1. Sb₂Se₂Te [R-3m], nanosheet, 2 layers: SevenNet-0+D3(BJ) (machine-learned potential) cleavage energy E_cl 0.5 J m⁻²
2. S₄VW [C2/m], nanosheet, 1 layer: PBE+D3(BJ) cleavage energy E_cl 0.6 J m⁻²